Calculated properties

β-Si3N4 in P63/m, Mg on Si's site next to Ti on Si's site, in its lowest form at each charge by HSE06 hybrid DFT (remark: the supercell may bias an open shell's anisotropy; not checked against measurements) => change in formation energy at a hydrostatic volume change of -1.5% (charge -1, Fermi level at the valence band top) 403 meV, change in formation energy at a hydrostatic volume change of +1.5% (charge -1, Fermi level at the valence band top) -402 meV, change in formation energy at -2% biaxial strain in the (001) plane (charge -1, Fermi level at the valence band top) 646 meV, change in formation energy at +2% biaxial strain in the (001) plane (charge -1, Fermi level at the valence band top) -781 meV, change in formation energy at -1% strain under uniaxial stress along [100] in the most favourable orientation (charge -1, Fermi level at the valence band top) 75 meV, change in formation energy at +1% strain under uniaxial stress along [100] in the most favourable orientation (charge -1, Fermi level at the valence band top) -136 meV
baddeleyite (ZrO2), Si incorporated on the Zr sublattice paired with Si incorporated on the Zr sublattice, most stable geometry for each charge state by HSE06 hybrid DFT (remark: the supercell may bias an open shell's anisotropy; not checked against measurements) => change in formation energy at a hydrostatic volume change of -1.5% (charge +1, Fermi level at the valence band top) -136 meV, change in formation energy at a hydrostatic volume change of +1.5% (charge +1, Fermi level at the valence band top) 106 meV, change in formation energy at -2% biaxial strain in the (001) plane (charge +1, Fermi level at the valence band top) -856 meV, change in formation energy at +2% biaxial strain in the (001) plane (charge +1, Fermi level at the valence band top) 392 meV, change in formation energy at -1% strain under uniaxial stress along [100] (charge +1, Fermi level at the valence band top) -132 meV, change in formation energy at +1% strain under uniaxial stress along [100] (charge +1, Fermi level at the valence band top) 128 meV
rhombohedral LaAlO3 in R-3c, vanadium (V, which isn't a vacancy) on Al's site, in its lowest form at each charge by HSE06 hybrid DFT (remark: rough, as the host's stress is far from linear; not checked against measurements) => change in formation energy at a hydrostatic volume change of -1.5% (charge +2, Fermi level at the valence band top) 44 meV, change in formation energy at a hydrostatic volume change of +1.5% (charge +2, Fermi level at the valence band top) -42 meV, change in formation energy at +2% biaxial strain in the (001) plane (charge +2, Fermi level at the valence band top) 93 meV, change in formation energy at -1% strain under uniaxial stress along [100] in the most favourable orientation (charge +2, Fermi level at the valence band top) 161 meV, change in formation energy at +1% strain under uniaxial stress along [100] in the most favourable orientation (charge +2, Fermi level at the valence band top) 56 meV
4H-SiC, S incorporated on the C sublattice paired with Mg incorporated on the Si sublattice, most stable geometry for each charge state by HSE06 hybrid DFT (remark: not checked against measurements) => change in formation energy at a hydrostatic volume change of -1.5% (charge 0) 339 meV, change in formation energy at a hydrostatic volume change of +1.5% (charge 0) -333 meV, change in formation energy at -2% biaxial strain in the (001) plane (charge 0) 986 meV, change in formation energy at +2% biaxial strain in the (001) plane (charge 0) -967 meV, change in formation energy at -1% strain under uniaxial stress along [100] in the most favourable orientation (charge 0) 190 meV, change in formation energy at +1% strain under uniaxial stress along [100] in the most favourable orientation (charge 0) -196 meV
m-HfO2, Ta incorporated on the Hf sublattice paired with Al incorporated on the Hf sublattice, most stable geometry for each charge state by HSE06 hybrid DFT (remark: not checked against measurements) => change in formation energy at a hydrostatic volume change of -1.5% (charge 0) -161 meV, change in formation energy at a hydrostatic volume change of +1.5% (charge 0) 163 meV, change in formation energy at -2% biaxial strain in the (001) plane (charge 0) -556 meV, change in formation energy at +2% biaxial strain in the (001) plane (charge 0) 429 meV, change in formation energy at -1% strain under uniaxial stress along [100] (charge 0) -58 meV, change in formation energy at +1% strain under uniaxial stress along [100] (charge 0) 62 meV
diamond cubic Si, substitutional Te paired with substitutional Te, most stable geometry for each charge state by HSE06 hybrid DFT => change in formation energy at a hydrostatic volume change of -1.5% (charge 0) 203 meV, change in formation energy at a hydrostatic volume change of +1.5% (charge 0) -201 meV, change in formation energy at -2% biaxial strain in the (001) plane in the most favourable orientation (charge 0) 224 meV, change in formation energy at -1% strain under uniaxial stress along [110] in the most favourable orientation (charge 0) 55 meV, change in formation energy at +1% strain under uniaxial stress along [110] in the most favourable orientation (charge 0) -94 meV
beta-Ga2O3 in C2/m, In on Ga's site next to interstitial O, in its lowest form at each charge by HSE06 hybrid DFT (remark: the pair may not be bound; the supercell may bias an open shell's anisotropy; not checked against measurements) => change in formation energy at a hydrostatic volume change of -1.5% (charge +1, Fermi level at the valence band top) 285 meV, change in formation energy at a hydrostatic volume change of +1.5% (charge +1, Fermi level at the valence band top) -278 meV, change in formation energy at -2% biaxial strain in the (001) plane (charge +1, Fermi level at the valence band top) 512 meV, change in formation energy at +2% biaxial strain in the (001) plane (charge +1, Fermi level at the valence band top) -391 meV, change in formation energy at -1% strain under uniaxial stress along [100] (charge +1, Fermi level at the valence band top) 38 meV, change in formation energy at +1% strain under uniaxial stress along [100] (charge +1, Fermi level at the valence band top) -35 meV
rutile SnO2 in P42/mnm, Rh on Sn's site, in its lowest form at each charge by HSE06 hybrid DFT (remark: the supercell may bias an open shell's anisotropy; not checked against measurements) => change in formation energy at a hydrostatic volume change of -1.5% (charge 0) -101 meV, change in formation energy at a hydrostatic volume change of +1.5% (charge 0) 97 meV, change in formation energy at -2% biaxial strain in the (001) plane (charge 0) -197 meV, change in formation energy at +2% biaxial strain in the (001) plane (charge 0) 178 meV, change in formation energy at -1% strain under uniaxial stress along [100] (charge 0) -20 meV, change in formation energy at +1% strain under uniaxial stress along [100] (charge 0) 19 meV
sphalerite-type CdTe, vacant Te site paired with P incorporated on the Te sublattice, most stable geometry for each charge state by HSE06 hybrid DFT (remark: not checked against measurements) => change in formation energy at a hydrostatic volume change of -1.5% (charge +1, Fermi level at the valence band top) 34 meV, change in formation energy at a hydrostatic volume change of +1.5% (charge +1, Fermi level at the valence band top) -40 meV, change in formation energy at -2% biaxial strain in the (001) plane in the most favourable orientation (charge +1, Fermi level at the valence band top) 66 meV, change in formation energy at +2% biaxial strain in the (001) plane in the most favourable orientation (charge +1, Fermi level at the valence band top) 30 meV, change in formation energy at -1% strain under uniaxial stress along [110] in the most favourable orientation (charge +1, Fermi level at the valence band top) 44 meV, change in formation energy at +1% strain under uniaxial stress along [110] in the most favourable orientation (charge +1, Fermi level at the valence band top) 6 meV
α-Al2O3 in R-3c, N incorporated on the O sublattice paired with Ga incorporated on the Al sublattice, most stable geometry for each charge state by HSE06 hybrid DFT (remark: the supercell may bias an open shell's anisotropy; not checked against measurements) => change in formation energy at a hydrostatic volume change of -1.5% (charge 0) 127 meV, change in formation energy at a hydrostatic volume change of +1.5% (charge 0) -124 meV, change in formation energy at -2% biaxial strain in the (001) plane (charge 0) 283 meV, change in formation energy at +2% biaxial strain in the (001) plane (charge 0) -287 meV, change in formation energy at -1% strain under uniaxial stress along [100] in the most favourable orientation (charge 0) 32 meV, change in formation energy at +1% strain under uniaxial stress along [100] in the most favourable orientation (charge 0) -74 meV
hexagonal GaN, S incorporated on the N sublattice paired with Mn incorporated on the Ga sublattice, most stable geometry for each charge state by HSE06 hybrid DFT (remark: not checked against measurements) => change in formation energy at a hydrostatic volume change of -1.5% (charge +1, Fermi level at the valence band top) 253 meV, change in formation energy at a hydrostatic volume change of +1.5% (charge +1, Fermi level at the valence band top) -246 meV, change in formation energy at -2% biaxial strain in the (001) plane (charge +1, Fermi level at the valence band top) 577 meV, change in formation energy at +2% biaxial strain in the (001) plane (charge +1, Fermi level at the valence band top) -464 meV, change in formation energy at -1% strain under uniaxial stress along [100] in the most favourable orientation (charge +1, Fermi level at the valence band top) 106 meV, change in formation energy at +1% strain under uniaxial stress along [100] in the most favourable orientation (charge +1, Fermi level at the valence band top) -112 meV
cubic Sc2O3 in Ia-3, vacant Sc site paired with Al incorporated on the Sc sublattice, most stable geometry for each charge state by HSE06 hybrid DFT (remark: the pair may not be bound; not checked against measurements) => change in formation energy at a hydrostatic volume change of -1.5% (charge -3, Fermi level at the valence band top) 35 meV, change in formation energy at a hydrostatic volume change of +1.5% (charge -3, Fermi level at the valence band top) -52 meV, change in formation energy at -2% biaxial strain in the (001) plane in the most favourable orientation (charge -3, Fermi level at the valence band top) -214 meV, change in formation energy at +2% biaxial strain in the (001) plane in the most favourable orientation (charge -3, Fermi level at the valence band top) -431 meV, change in formation energy at -1% strain under uniaxial stress along [110] in the most favourable orientation (charge -3, Fermi level at the valence band top) -85 meV, change in formation energy at +1% strain under uniaxial stress along [110] in the most favourable orientation (charge -3, Fermi level at the valence band top) -123 meV
zinc-blende ZnSe in F-43m, vacancy of Se next to a vacancy of Zn, in its lowest form at each charge by HSE06 hybrid DFT (remark: not checked against measurements) => change in formation energy at a hydrostatic volume change of -1.5% (charge +1, Fermi level at the valence band top) 38 meV, change in formation energy at a hydrostatic volume change of +1.5% (charge +1, Fermi level at the valence band top) -59 meV, change in formation energy at +2% biaxial strain in the (001) plane in the most favourable orientation (charge +1, Fermi level at the valence band top) -38 meV, change in formation energy at -1% strain under uniaxial stress along [110] in the most favourable orientation (charge +1, Fermi level at the valence band top) 32 meV, change in formation energy at +1% strain under uniaxial stress along [110] in the most favourable orientation (charge +1, Fermi level at the valence band top) -17 meV
cubic Y2O3 in Ia-3, Hf on Y's site next to N on O's site, in its lowest form at each charge by HSE06 hybrid DFT (remark: the supercell may bias an open shell's anisotropy; unreliable, as a carrier is only weakly bound; not checked against measurements) => change in formation energy at a hydrostatic volume change of -1.5% (charge -1, Fermi level at the valence band top) -30 meV, change in formation energy at a hydrostatic volume change of +1.5% (charge -1, Fermi level at the valence band top) 29 meV, change in formation energy at -2% biaxial strain in the (001) plane in the most favourable orientation (charge -1, Fermi level at the valence band top) -76 meV, change in formation energy at +2% biaxial strain in the (001) plane in the most favourable orientation (charge -1, Fermi level at the valence band top) -16 meV, change in formation energy at -1% strain under uniaxial stress along [110] in the most favourable orientation (charge -1, Fermi level at the valence band top) -34 meV, change in formation energy at +1% strain under uniaxial stress along [110] in the most favourable orientation (charge -1, Fermi level at the valence band top) -14 meV
CaF2 in Fm-3m, Na on Ca's site next to a vacancy of F, in its lowest form at each charge by HSE06 hybrid DFT (remark: the supercell may bias an open shell's anisotropy; not checked against measurements) => change in formation energy at a hydrostatic volume change of -1.5% (charge -1, Fermi level at the valence band top) 42 meV, change in formation energy at a hydrostatic volume change of +1.5% (charge -1, Fermi level at the valence band top) -49 meV, change in formation energy at -2% biaxial strain in the (001) plane in the most favourable orientation (charge -1, Fermi level at the valence band top) -2 meV, change in formation energy at +2% biaxial strain in the (001) plane in the most favourable orientation (charge -1, Fermi level at the valence band top) -230 meV, change in formation energy at -1% strain under uniaxial stress along [110] in the most favourable orientation (charge -1, Fermi level at the valence band top) 3 meV, change in formation energy at +1% strain under uniaxial stress along [110] in the most favourable orientation (charge -1, Fermi level at the valence band top) -28 meV
A-type La2O3, O interstitial paired with Y incorporated on the La sublattice, most stable geometry for each charge state by HSE06 hybrid DFT (remark: not checked against measurements) => change in formation energy at a hydrostatic volume change of -1.5% (charge 0) 81 meV, change in formation energy at a hydrostatic volume change of +1.5% (charge 0) -80 meV, change in formation energy at -2% biaxial strain in the (001) plane (charge 0) 11 meV, change in formation energy at +2% biaxial strain in the (001) plane (charge 0) -56 meV, change in formation energy at -1% strain under uniaxial stress along [100] in the most favourable orientation (charge 0) -27 meV, change in formation energy at +1% strain under uniaxial stress along [100] in the most favourable orientation (charge 0) -41 meV
α-quartz SiO2 in P3221, N on O's site next to N on O's site, in its lowest form at each charge by HSE06 hybrid DFT (remark: the supercell may bias an open shell's anisotropy; depends on the cell's size; not checked against measurements) => change in formation energy at a hydrostatic volume change of -1.5% (charge +1, Fermi level at the valence band top) -116 meV, change in formation energy at a hydrostatic volume change of +1.5% (charge +1, Fermi level at the valence band top) 136 meV, change in formation energy at -2% biaxial strain in the (001) plane (charge +1, Fermi level at the valence band top) -338 meV, change in formation energy at +2% biaxial strain in the (001) plane (charge +1, Fermi level at the valence band top) 457 meV, change in formation energy at -1% strain under uniaxial stress along [100] in the most favourable orientation (charge +1, Fermi level at the valence band top) -163 meV, change in formation energy at +1% strain under uniaxial stress along [100] in the most favourable orientation (charge +1, Fermi level at the valence band top) 30 meV
zinc blende GaAs in F-43m, Si incorporated on the As sublattice paired with antisite Ga on the As sublattice, most stable geometry for each charge state by HSE06 hybrid DFT => change in formation energy at a hydrostatic volume change of -1.5% (charge -1, Fermi level at the valence band top) 45 meV, change in formation energy at a hydrostatic volume change of +1.5% (charge -1, Fermi level at the valence band top) -52 meV, change in formation energy at +2% biaxial strain in the (001) plane in the most favourable orientation (charge -1, Fermi level at the valence band top) -275 meV, change in formation energy at -1% strain under uniaxial stress along [110] in the most favourable orientation (charge -1, Fermi level at the valence band top) -123 meV, change in formation energy at +1% strain under uniaxial stress along [110] in the most favourable orientation (charge -1, Fermi level at the valence band top) -81 meV
α-Fe, substitutional W by RPBE (remark: this method missed its lab check) => change in formation energy at a hydrostatic volume change of -1.5% 110 meV, change in formation energy at a hydrostatic volume change of +1.5% -103 meV, change in formation energy at -2% biaxial strain in the (110) plane 197 meV, change in formation energy at +2% biaxial strain in the (110) plane -119 meV, change in formation energy at -1% strain under uniaxial stress along [100] 23 meV, change in formation energy at +1% strain under uniaxial stress along [100] -20 meV
zinc-blende GaP in F-43m, N on P's site next to Zn on Ga's site, in its lowest form at each charge by HSE06 hybrid DFT (remark: not checked against measurements) => change in formation energy at a hydrostatic volume change of -1.5% (charge -1, Fermi level at the valence band top) -188 meV, change in formation energy at a hydrostatic volume change of +1.5% (charge -1, Fermi level at the valence band top) 178 meV, change in formation energy at -2% biaxial strain in the (001) plane in the most favourable orientation (charge -1, Fermi level at the valence band top) -378 meV, change in formation energy at +2% biaxial strain in the (001) plane in the most favourable orientation (charge -1, Fermi level at the valence band top) 124 meV, change in formation energy at -1% strain under uniaxial stress along [110] in the most favourable orientation (charge -1, Fermi level at the valence band top) -135 meV, change in formation energy at +1% strain under uniaxial stress along [110] in the most favourable orientation (charge -1, Fermi level at the valence band top) 28 meV
wurtzite BeO in P63mc, F on O's site next to Li on Be's site, in its lowest form at each charge by HSE06 hybrid DFT (remark: not checked against measurements) => change in formation energy at a hydrostatic volume change of -1.5% (charge +1, Fermi level at the valence band top) 138 meV, change in formation energy at a hydrostatic volume change of +1.5% (charge +1, Fermi level at the valence band top) -142 meV, change in formation energy at -2% biaxial strain in the (001) plane (charge +1, Fermi level at the valence band top) 392 meV, change in formation energy at +2% biaxial strain in the (001) plane (charge +1, Fermi level at the valence band top) -322 meV, change in formation energy at -1% strain under uniaxial stress along [100] in the most favourable orientation (charge +1, Fermi level at the valence band top) 66 meV, change in formation energy at +1% strain under uniaxial stress along [100] in the most favourable orientation (charge +1, Fermi level at the valence band top) -65 meV
C in Fd-3m, B on C's site next to Be on C's site, in its lowest form at each charge by HSE06 hybrid DFT => change in formation energy at a hydrostatic volume change of -1.5% (charge 0) 267 meV, change in formation energy at a hydrostatic volume change of +1.5% (charge 0) -267 meV, change in formation energy at -2% biaxial strain in the (001) plane in the most favourable orientation (charge 0) 456 meV, change in formation energy at +2% biaxial strain in the (001) plane in the most favourable orientation (charge 0) -748 meV, change in formation energy at -1% strain under uniaxial stress along [110] in the most favourable orientation (charge 0) 88 meV, change in formation energy at +1% strain under uniaxial stress along [110] in the most favourable orientation (charge 0) -247 meV
zinc blende SiGe, Nb incorporated on the Si sublattice, ordered alloy, lowest-energy configuration for each charge state by HSE06 hybrid DFT (remark: not checked against measurements) => change in formation energy at a hydrostatic volume change of -1.5% (charge 0) 88 meV, change in formation energy at a hydrostatic volume change of +1.5% (charge 0) -86 meV, change in formation energy at -2% biaxial strain in the (001) plane in the most favourable orientation (charge 0) 53 meV, change in formation energy at +2% biaxial strain in the (001) plane in the most favourable orientation (charge 0) -208 meV, change in formation energy at -1% strain under uniaxial stress along [110] in the most favourable orientation (charge 0) 13 meV, change in formation energy at +1% strain under uniaxial stress along [110] in the most favourable orientation (charge 0) -48 meV